Simulation summary

RPBE on rescaled r²SCAN geometries gives an excess bromine atom in a-Ti35Si22N43 (in one cell, at the most stable site, with nearby atoms Ti 2.52, Ti 2.63, Ti 2.69, Ti 2.71 Å away, without zero-point energy) (remark: not checked against measurements; a site's energy may be too low, if the glass itself settled; a most stable site has a host atom moved to another place, and a lower one may have been missed; a learned potential made the glass) an absorption energy per atom at the most stable site relative to Br2 gas of 0.07 eV. PBEsol on HSE06 geometries gives interstitial vanadium in Ge (at the measured lattice, charge +2, spin 3/2, about Td symmetry, nucleus: Ge with 4 Ge at 2.44 to 2.52 Å and 1 V at 2.58 Å, 2.58 Å from the atom with the most spin, mean of 4 alike) a N↑ − N↓ in the atom's Voronoi cell of 0.032 electrons. r²SCAN+rVV10 on rescaled r²SCAN geometries predicts that N trapped at a vacancy in Os (P63/mmc) (remark: not checked against measurements) has a log10 of the vacancy concentration per host atom required to trap 50% of the N at 100 °C of -31.7, a log10 of the vacancy concentration per host atom required to trap 50% of the N at 400 °C of -17.8 and a log10 of the vacancy concentration per host atom required to trap 50% of the N at 800 °C of -11.3. r²SCAN ΔSCF gives a complex of a magnesium dopant on a silicon site and a titanium dopant on a silicon site in 4H-SiC (4H polytype, charge -2, on the Si site with 4 C at 1.88 to 1.89 Å, atom: Mg with 4 C at 2.08 to 2.09 Å, part of the defect) (remark: such values missed their lab check, which had only other elements; the frozen core may make Mg's shifts 10 to 20% too large) a Mg 2p BE shift referenced to the magnesium-on-silicon defect with charge -2 of 0.14 eV, a Mg 2p initial-state CLS vs. Mg_Si (q = -2) of 0.17 eV and a final-state component of the Mg 2p CLS (vs. Mg_Si with q = -2) of -0.03 eV. DFT-HSE06 predicts that interstitial O near the interface of HfO2/SiO2 on Si(001) (0.9 Å into the amorphous HfO2 from interface 2, the first interface of SiO2 with HfO2, bonded to 1 Hf + 1 O + 1 Si at charge 0, bonded to 1 Hf + 2 Si at charge -2) (remark: one site in one model; one charge is only metastable; includes a wider rearrangement of the stack; the defect moves or rebonds away from this site; not converged with the cell's size; its depth differs with its charge; this method missed its lab check; includes rebonding) has a configuration-coordinate difference ΔQ between the 0 and -2 charge states of 20.6 amu^½ Å. r²SCAN+rVV10 predicts that the ligand transfer F* + Hacac → acac* + HF, which hands acac to a top Ga atom (originally bonded to 3 N and 3 F) on GaN(0001) with 75 % F coverage relative to top-layer Ga (1.40 nm² cell) (remark: not checked against measurements; the polar slab has an unscreened field) has a reactant adsorption energy before reaction (negative means binding) of -3.01 eV. G0W0@ωB97X-D3(BJ)//ωB97X-D3(BJ) predicts that gaseous CoCl2Br (name: bromodichlorocobalt) (remark: not checked against measurements) has an ionization energy of occupied level 19, counted from the highest, degenerate levels grouped of 16.2 eV, an ionization energy of occupied level 20, counted from the highest, degenerate levels grouped of 16.5 eV, an ionization energy of occupied level 21, counted from the highest, degenerate levels grouped of 24.2 eV, an ionization energy of occupied level 22, counted from the highest, degenerate levels grouped of 24.7 eV, an ionization energy of occupied level 23, counted from the highest, degenerate levels grouped of 25.0 eV and an ionization energy of occupied level 24, counted from the highest, degenerate levels grouped of 25.4 eV. LAK on r²SCAN geometries gives an O atom (bonded to 2 In, 1 Ga and 1 Zn; 2.99 Å from the defect) at an O vacancy holding one H (charge +1; as H on metal; the missing O was bonded to 1 Ga and 2 Zn; nearest metals Ga at 1.8 Å, Zn at 1.9 Å, Zn at 2.1 Å, Zn at 2.9 Å and Ga at 3.3 Å) in amorphous In-Ga-Zn-O (In:Ga:Zn = 2:1:3) (remark: such values missed their lab check; a learned potential made the glass) a ¹⁷O quadrupole coupling constant (C_Q) of 3.33 MHz. B3LYP-D4/C-PCM gives the first transition state in the aqueous cleavage of the Si-B bond of SiH2(OH)-BH3⁻ (a cluster model of boron-doped silicon) by OH⁻ with N(CH3)4⁺ (3 further explicit waters, etchant at 1 mol/L, its parts already together, direct path with no adduct; at this point: H transfer) a Si-B bond distance (bond to the leaving group) of 2.028 Å and a magnitude of the unstable-mode frequency of 162 cm-1. ωB97M-V/C-PCM//B3LYP-D4 predicts that the aqueous cleavage of the Ga-O bond of Ga(OH)2(H2O)-OZn(OH)(H2O)2 (a cluster model of an oxide of In, Ga, Zn or Sn, such as IGZO or ITO) by water (3 further explicit waters, in pure water, hydrolysis) (remark: this method missed its lab check; the metal has fewer neighbors than in many solids, so may react far more easily than its film; the metal may hold too few waters; ωB97M-V's barriers on metals are below measured ones; forms with a further bridge, which can be much lower, were left out) has a Δ‡G at 25 °C (greatest increase from the reactants or any preceding local minimum) of 34.6 kJ mol⁻¹ and a log10 of the Eyring rate constant per bond (s⁻¹) in pure water at 25 °C of 6.7. PBEsol ΔSCF on r²SCAN+rVV10 geometries predicts that a C atom (bonded to H and 2 C, and to Si of the surface) of intact adsorbed Ru(EtCp)2 on bare NiSi(010), in the setting Pnma, whose b is the shortest axis (coverage 0.44 per nm²) (remark: not checked against measurements; the thin slab distorts; the surface is metastable, as it has a lower form; partly dissociated, with a bond stretched by over 18%) has a ΔEB(C 1s) after adding the work function Φ of the adsorbate-free surface, relative to C bound to H, 2 C and Ru in gaseous (EtCp)2Ru (1.43, 1.43 and 2.18 Å from its non-H neighbors) of -0.89 eV. TASK on r²SCAN+rVV10 geometries predicts that MoS2 (2H polytype, P63/mmc) containing 5.8×10²⁰ Re atoms per cm³ on 3.12% of its Mo lattice sites (bulk layered crystal, periodic array of neutral dopants, at the undoped r2SCAN+rVV10 lattice, no spin-orbit coupling) (remark: not checked against measurements) has an energy of the conduction valley at K relative to the valley between Γ and K (undoped host) of -0.072 eV and a change on doping in the energy of the conduction valley at K relative to the valley between Γ and K of -0.017 eV.